First-principles data

1. LaPtSb (P6₃mc), neutral V_La defect, 24-atom cell, from the pure elements: PET-MAD-S 1.6 (machine-learned potential) formation energy 4.19 eV
2. RbAgC2 (P4/mmm), (110) surface, 18.9 Å film: PET-OMat-S (machine-learned potential) surface energy γ 0.09 J m-2
3. fluorite-type PtAl2 (Fm-3m): WC D(E) averaged from about 0.4 eV below to about 0.4 eV above EF 0.395 states/eV per atom
4. BaMgSnAs2 (Cmc21), (100) surface, 6.8 Å film: WC work function Φ 3.33 eV
5. Sc₆SiS₅ (C2/m), (010) face, 5.5 Å film: PET-OMAD-S (machine-learned potential) surface energy γ 1.23 J m-2
6. Ta₃W₂Mo₄ (P-3m1), neutral V_W defect, 36-atom cell, from the pure elements: DFT-HSE06 (remark: doubtful: it includes the strain energy of another functional's geometry) formation energy 5.70 eV
7. La₂Zn₃MnGe₄ (P-4m2), neutral Hᵢ defect, 30-atom cell, from the pure elements: r2SCAN+rVV10 (remark: doubtful: it includes the strain energy of another functional's geometry) formation energy 0.41 eV
8. Yb₂NbAsO₈ (I-4m2): DFT-PBEsol harmonic average of the effective mass of holes over crystal directions 5.018 m₀, Hill-averaged shear modulus GH 54.18 GPa, polycrystalline Young's modulus (Hill) 144.9 GPa, maximum zone-centre vibrational frequency of the computational cell 917.7 cm⁻¹, formation energy referenced to the I41/amd phases of YbNbO₄ and YbAsO₄ 2.182 meV per atom, Poisson's ratio (Voigt–Reuss–Hill average) 0.338